{"formula": "paratellurite (TeO₂)", "xc": "r2SCAN", "strong-absorption onset (α = 10 μm⁻¹) [eV]": 3.764, "reflectance at 589 nm [%]": 16.97, "refractive index at 589 nm": 2.401, "absorption index k at 589 nm": 0.000, "refractive index at 193 nm": 1.919, "absorption index k at 193 nm": 1.421, "observed": "refractive index 2.26 (at 633 nm)"}
{"formula": "Ti₃Pt₃GeSi₂", "sg": "No. 44", "xc": "HSE06", "strong-absorption onset (α = 10 μm⁻¹) [eV]": 2.642, "reflectance at 589 nm [%]": 41.87, "refractive index at 589 nm": 4.666, "absorption index k at 589 nm": 0.003, "refractive index at 193 nm": 2.048, "absorption index k at 193 nm": 2.979}